Compound	Symmetry	Case	Theory	Remark	Defect formation energy at mid-gap [eV]	Lowest-formation-energy charge state at midgap [e]
InAl3P4	P-43m	substitutional ruthenium on the aluminum site (Ru_Al), an ordered alloy, with the pure elements as reservoirs	rev-vdW-DF2 with HSE06 band edges	not checked against measurements	2.72	0.00